Within RPBE, C substituting for Si at the (011) twin boundary in C54 TiSi2 (0.88 solute atoms per nm², with a the shortest axis and c the longest) (remark: not checked against measurements) is found to have a segregation energy from the same sort of site in bulk TiSi2 (negative if bound) (most stable site) of -0.60 eV.